DFT results

r2SCAN on HSE06 geometries predicts that Ni substituting for Al in AlN (aluminum nitride) (charge 0, spin 3/2, about C3v symmetry, nucleus: N with 4 Al at 1.89 to 1.90 Å, 4.78 Å from the atom with the most spin, mean of 9 alike) has a ¹⁴N nuclear quadrupole coupling constant of -0.03 MHz and a net unpaired spin inside the atomic Voronoi polyhedron of 0.011 electrons.